Computed values

Calculations on the neutral point defect Si_Ge in ordered Si₀.₅Ge₀.₅ in P4₁22, #91 (64-atom cell, Si-rich growth conditions) with HSE (remark: doubtful: it includes the strain energy of another functional's geometry) yield a formation energy of 0.01 eV. Calculations on a neutral As vacancy (site 6 of 6) in GaAlAs2 in Pm (48-atom cell, from the pure elements) with PET-OMAD-S+D3(BJ) (machine-learned potential) yield a formation energy of 3.14 eV.